## reaction Rh(acac)(cod)* + O* → Rh(cyclo[CH2CH2CHCHCH2CHCHCH])(acac)* + OH* on Rh(211), acac: acetylacetonate, cod: 1,5-cyclooctadiene
harmonic transition-state theory on RPBE//rev-vdW-DF2 results
remark: the barrier may be far too high, as the path may not begin at the reactant's lowest pose
log10 of the forward rate constant in s⁻¹ (200 °C, per site at unit coverages): -4.7
log10 of the forward rate constant in s⁻¹ (300 °C, per site at unit coverages): -1.6
log10 of the forward rate constant in s⁻¹ (400 °C, per site at unit coverages): 0.6